Compound	Symmetry	Theory	Result	experiment
Ba2AuP3	P21/c	r2SCAN+rVV10 shifted to the HSE06 gap	long-wavelength index of refraction 3.57; electronic dielectric constant 12.7; index of refraction n for 589 nm light 3.90; long-wavelength Δn 0.796; birefringence at a wavelength of 589 nm 2.362; direct absorption edge (α = 1 μm⁻¹) 1.01 eV	-
CuTcBr6	C2/m	r2SCAN+rVV10 shifted to the HSE06 gap	long-wavelength index of refraction 2.50; electronic dielectric constant 6.26; index of refraction n for 589 nm light 2.85; long-wavelength Δn 0.105; birefringence at a wavelength of 589 nm 1.833; direct absorption edge (α = 1 μm⁻¹) 1.51 eV	-
K3La2SmS6	C2/m	r2SCAN+rVV10 shifted to the HSE06 gap	long-wavelength index of refraction 2.15; electronic dielectric constant 4.61; index of refraction n for 589 nm light 2.25; long-wavelength Δn 0.115; birefringence at a wavelength of 589 nm 0.143; V-number 15	-
BaLaCrTiO6	Pmma	r2SCAN+U shifted to the HSE06 gap	long-wavelength index of refraction 2.27; electronic dielectric constant 5.15; index of refraction n for 589 nm light 2.36; long-wavelength Δn 0.021; birefringence at a wavelength of 589 nm 0.035; direct absorption edge (α = 1 μm⁻¹) 2.98 eV	-
YPS4	P-1	r2SCAN+rVV10 shifted to the HSE06 gap	long-wavelength index of refraction 2.29; electronic dielectric constant 5.24; index of refraction n for 589 nm light 2.39; long-wavelength Δn 0.149; birefringence at a wavelength of 589 nm 0.172; V-number 18	-
CaYSe2F	P4/nmm	r2SCAN shifted to the HSE06 gap	long-wavelength index of refraction 2.40; electronic dielectric constant 5.77; index of refraction n for 589 nm light 2.49; long-wavelength Δn 0.039; birefringence at a wavelength of 589 nm 0.148; direct absorption edge (α = 1 μm⁻¹) 0.66 eV	-
rock-salt MnO	Fm-3m	r2SCAN+U shifted to the HSE06 gap	long-wavelength index of refraction 2.08; electronic dielectric constant 4.34; index of refraction n for 589 nm light 2.14; V-number 26; direct absorption edge (α = 1 μm⁻¹) 3.70 eV; calculated absorption threshold measured from the band-gap energy 0.79 eV	refractive index 2.19 (manganosite, green light), electronic permittivity 4.95 (NaCl type, infrared reflectivity oscillator fit)
Li7CoN4	P42/nmc	r2SCAN shifted to the HSE06 gap	long-wavelength index of refraction 2.62; electronic dielectric constant 6.86; index of refraction n for 589 nm light 3.92; long-wavelength Δn 0.268; birefringence at a wavelength of 589 nm 1.452; direct absorption edge (α = 1 μm⁻¹) 2.00 eV	-
RbTl3In2Br6	C2/m	r2SCAN+rVV10 shifted to the HSE06 gap	long-wavelength index of refraction 2.17; electronic dielectric constant 4.70; index of refraction n for 589 nm light 2.32; long-wavelength Δn 0.002; birefringence at a wavelength of 589 nm 0.005; direct absorption edge (α = 1 μm⁻¹) 2.70 eV	-
Ni2CoMn3(PO4)6	P1	r2SCAN+U shifted to the HSE06 gap	long-wavelength index of refraction 1.98; electronic dielectric constant 3.90; index of refraction n for 589 nm light 2.20; long-wavelength Δn 0.045; birefringence at a wavelength of 589 nm 0.183; direct absorption edge (α = 1 μm⁻¹) 2.16 eV	-
InAlSe2	Cm	r2SCAN+rVV10 shifted to the HSE06 gap	long-wavelength index of refraction 2.93; electronic dielectric constant 8.57; index of refraction n for 589 nm light 3.81; long-wavelength Δn 0.282; birefringence at a wavelength of 589 nm 0.941; direct absorption edge (α = 1 μm⁻¹) 1.95 eV	-
Na3Fe5O9	C2/c	r2SCAN+U shifted to the HSE06 gap	long-wavelength index of refraction 1.95; electronic dielectric constant 3.79; index of refraction n for 589 nm light 2.02; long-wavelength Δn 0.048; birefringence at a wavelength of 589 nm 0.057; V-number 17	-
Rb2UCl6	C2/m	r2SCAN+U shifted to the HSE06 gap	long-wavelength index of refraction 1.67; electronic dielectric constant 2.78; index of refraction n for 589 nm light 1.69; long-wavelength Δn 0.005; birefringence at a wavelength of 589 nm 0.005; V-number 37	-
RbCuGa2Cl8	P-3	r2SCAN+rVV10 shifted to the HSE06 gap	long-wavelength index of refraction 1.77; electronic dielectric constant 3.13; index of refraction n for 589 nm light 1.80; long-wavelength Δn 0.014; birefringence at a wavelength of 589 nm 0.016; V-number 34	-
KNpVCl6	P-31c	r2SCAN+U+rVV10 shifted to the HSE06 gap	long-wavelength index of refraction 1.69; electronic dielectric constant 2.85; index of refraction n for 589 nm light 1.71; long-wavelength Δn 0.053; birefringence at a wavelength of 589 nm 0.061; V-number 40	-
C8H8Cd2N16	P21/c	r2SCAN+rVV10 shifted to the HSE06 gap	long-wavelength index of refraction 1.86; electronic dielectric constant 3.47; index of refraction n for 589 nm light 1.99; long-wavelength Δn 0.371; birefringence at a wavelength of 589 nm 0.590; V-number 5.4	-